PET-OMAD-S (machine-learned potential) predicts that wurtzite aluminum phosphide has a lowest optical phonon frequency at Γ (imaginary shown as negative) of 92.41 cm-1. GGA-PBEsol predicts that Mg3Cd3S5Se (Pmm2) (remark: doubtful) has an orientationally averaged effective hole mass (harmonic average) of 0.897 m_0. r2SCAN+rVV10 predicts that HfPd3 (R-3m) (on the lattice of HfNi3) has an electronic density of states near the Fermi level (within about 0.4 eV) of 0.170 states/eV per atom. GGA-PBE gives YPS4 (I-4) a lowest optical phonon frequency at Γ (imaginary shown as negative) of 64.47 cm-1, a mean electronic dielectric constant ε_∞ of 5.960 and a direction-averaged n(0) of 2.441.